We ran r2SCAN molecular dynamics on the recoil ejection of TiO from the surface of clean TiN(100) surface after addition of 1.4 O/nm² (kick along the outward normal to the group TiO as a whole, which has 5 Ti-N bonds to the surface and whose Ti lies 1.66 Å below the highest atom, 0.71 nm² cell at 0 K, one trajectory after a recoil of 7.891 eV) and found that its height gain of the TiO after 167.54 fs is 3.50 Å.